Q: What does HSE give for a Si dangling bond (backed by two Si and one Ge, a centre of the Pb family) near the interface of SiO2 layer on Si0.75Ge0.25(001) strained to match silicon in-plane (0.9 Å into the Si0.75Ge0.25 from interface 1, total charge 0, reaction: Si• + NH3 → Si-NH2 + H) (remark: one path at one site in one model; the bonds that change differ from those named; the released atom ends up bonded, not free; may include a change elsewhere in the stack; the products have a lower arrangement; not checked against measurements)?
A: The activation energy of the reverse reaction is 0.59 eV.

Q: What does RPBE give for a N3≡Ga• dangling bond near the SiO2/GaN polar-face interfaces (0.7 Å into the GaN from interface 1, the Ga face, (0001), of GaN against SiO2, total charge 0, reaction: Ga-H + HF → Ga-F + H2) (remark: one path at one site in one model; the H2 is bound to the site; an end point may not be fully relaxed; more than one step, with one saddle converged; the path dips below its end; not checked against measurements)?
A: The activation energy of the reverse reaction is 0.84 eV.

Q: What does HSE give for a regular As-As bond near the interface of Al2O3 on As-terminated In0.5Ga0.5As(001) (1.2 Å into the In0.5Ga0.5As from interface 1, the upper As-terminated (001) face of In0.5Ga0.5As against Al2O3, total charge +1, reaction: among the atoms of As-H-As, a step that breaks As-As and As-H and forms As-As, O-H and Al-O) (remark: one path at one site in one model; a more direct path may be much lower; more than one step, with one saddle converged; the products have a lower arrangement; not checked against measurements)?
A: The activation energy of the reverse reaction is 0.36 eV.

Q: What does rev-vdW-DF2//r2SCAN+rVV10 give for the reaction Si-H* + SiH2(NEt2)2 → Si-SiH2(NEt2)* + HNEt2 (ligand exchange on a hydrogen-ended surface) on Si(100)-(2×1):H, one H per surface dimer atom (surface supercell of 1.18 nm²) (remark: not checked against measurements; a higher saddle may lie on the way; a lower path may exist; crowded by its periodic images; the by-product is still bonded; the saddle covers only part of the step; the saddle may be that of another motion)?
A: The reverse barrier from the adsorbed products is 0.22 eV.

Q: What does HSE give for vacant O site near the boundary between non-crystalline HfO2 and non-crystalline In2O3 (2.6 Å into the amorphous In2O3 from interface 2, total charge 0, reaction: the O vacancy + H2 → 2 H on its cations) (remark: one path at one site in one model; may include a change elsewhere in the stack; not checked against measurements)?
A: The activation energy of the reverse reaction is 1.26 eV.

Task: estimate the HISS result for host Zn-O bond close to the interface of an amorphous Al2O3 film on amorphous InGaZn4O7 (0.2 Å into the amorphous Al2O3 from interface 1, total charge 0, reaction: among the atoms of Zn-O + HF, a step that breaks Zn-O, O-H, O-Al, Al-O, Al-O, Al-O, Al-O and F-H and forms Ga-O, O-Al, O-Al, O-Al, Al-O, Al-F, Al-O, Al-O, Al-O, Al-F, Al-O and O-H) (remark: one path at one site in one model; a more direct path may be much lower; an end point may not be fully relaxed; may include a change elsewhere in the stack; more than one step, with one saddle converged; the products have a lower arrangement; not checked against measurements).
Answer: activation energy of the reverse reaction 0.98 eV

Task: estimate the r2SCAN+rVV10 result for the etch step *Ga + *OH + HBr(g) → *Ga-Br + H2O(g) (HBr turning OH into H2O) on GaN(10-10) surface with one OH on every surface Ga atom and one H on every surface N atom (in-plane cell area of 0.99 nm²) (remark: not checked against measurements; a higher saddle may lie on the way; the saddle covers only a later part of the step; the saddle covers only part of the step).
Answer: reverse barrier from the adsorbed products 0.66 eV

Q: What does r2SCAN+rVV10 give for host Ga-O bond close to the interface of an amorphous Al2O3 film on amorphous In3GaZn2O8 (0.4 Å into the amorphous Al2O3 from interface 1, total charge 0, reaction: Ga-O + NH3 → Ga-NH2 + H-O) (remark: one path at one site in one model; a doubtful saddle; no saddle lies above both ends; the products have a lower arrangement; not checked against measurements)?
A: The activation energy of the reverse reaction is 0.00 eV.

Q: What does rev-vdW-DF2//r2SCAN+rVV10 give for the ligand transfer F* + HCl → Cl* + HF, which hands Cl to a top Ga atom (originally bonded to 3 F and 2 O) on fluorinated β-Ga2O3(010) with 11.6 F/nm² (cell area 1.37 nm²) (remark: r2SCAN+rVV10 missed its lab check on barriers; a higher saddle may lie on the way; the saddle covers only a later part of the step; the saddle covers only part of the step; the saddle may be that of another motion; the surface is metastable, as it has a lower form)?
A: The reverse barrier from the adsorbed products is 0.78 eV.

Task: estimate the RPBE//r2SCAN+rVV10 result for the etch step (*N)2(*NH)Si(NH2) + HBr(g) → (*N)2(*NH)SiBr + NH3(g) (HBr replacing NH2) on beta-Si3N4 (0001) surface bearing 6.0 NH2 and 6.0 NH per nm² (cell area 1.50 nm²) (remark: r2SCAN+rVV10 missed its lab check on barriers; a higher saddle may lie on the way; the saddle covers only a later part of the step; the saddle covers only part of the step).
Answer: reverse barrier from the adsorbed products 1.65 eV

Q: What does RPBE//r2SCAN+rVV10 give for the ligand transfer O* + SF4 → O-SF3* + F*, which hands F to a top Cu atom (originally bonded to 1 O) on pristine Cu2O(111) surface (cell area 1.24 nm²) (remark: not checked against measurements; a barrierless path may exist; its electronic state is in doubt; much of the barrier may be the way back from a partly reacted state; other bonds change too)?
A: The Ea,rev is 2.02 eV.

Task: estimate the ωB97M-V//r2SCAN+rVV10 result for the etch step *HfF4 + HCl(g) → *HfF4-Cl + H (on 1 O) (HCl splitting its H-Cl bond) on amorphous HfO2 with 6.7 F per nm² (at a site where one Hf atom starts bonded to O at 1.96, O at 2.03, O at 2.03, F at 2.16, F at 2.18, F at 2.25, F at 2.43 Å, 1.19 nm² cell) (remark: not checked against measurements; a barrierless path may exist; a higher saddle may lie on the way; one patch of a glass that a learned potential made; one site of one small amorphous model; other bonds change too; the product isn't quite the equation's; the saddle covers only a later part of the step; the saddle covers only part of the step; the saddle may be that of another motion; the surface is metastable, as it has a lower form).
Answer: Ea,rev 0.59 eV